Calculated properties

* LaCuO2, (11-20) film, about 8 Å thick, with Al for the outermost La: DFT (PBE) mean distance to the nearest neighbour 1.928 Å, height between the outermost atoms 4.922 Å, distance from a replaced site to the nearest atom of the rest of the film 1.812 Å
* ScAlN<sub>2</sub> [P3m1, #156], (11-20) surface, 6.7 Å thick layer: DFT (PBE) mean distance to the nearest neighbour 1.897 Å, distance between the film's outermost nuclei 5.231 Å, shortest distance between two atoms 1.821 Å
* rock-salt GeTe: DFT (PBEsol) (remark: doubtful: the cell's symmetry or starting geometry may have kept it from a lower structure) mean distance to the nearest neighbour 2.946 Å, shortest distance between two atoms 2.946 Å
* LuYNi<sub>2</sub>In [Amm2, #38], (010) surface, 3.8 Å thick layer: DFT (PBEsol) mean distance to the nearest neighbour 2.486 Å, distance between the film's outermost nuclei 2.352 Å, shortest distance between two atoms 2.395 Å
* InGaNSb [P3m1, #156], (11-20) surface, 7.8 Å thick layer: DFT (PBEsol) mean distance to the nearest neighbour 2.132 Å, distance between the film's outermost nuclei 7.336 Å, shortest distance between two atoms 1.848 Å
* Hf<sub>2</sub>S [P6<sub>3</sub>/mmc, #194], (10-10) surface, 5.9 Å thick layer: DFT (PBE) mean distance to the nearest neighbour 2.542 Å, distance between the film's outermost nuclei 4.490 Å, shortest distance between two atoms 2.511 Å
* Mg<sub>2</sub>SnZn<sub>3</sub>S<sub>3</sub>Se<sub>3</sub> [P31m, #157], (10-10) surface, 6.0 Å thick layer: DFT (PBE) mean distance to the nearest neighbour 2.407 Å, distance between the film's outermost nuclei 4.980 Å, shortest distance between two atoms 2.293 Å
* Pb<sub>4</sub>SnSe<sub>5</sub> [I4/mmm, #139], (100) surface, 4.4 Å thick layer: DFT (PBE) mean distance to the nearest neighbour 2.840 Å, distance between the film's outermost nuclei 2.097 Å, shortest distance between two atoms 2.800 Å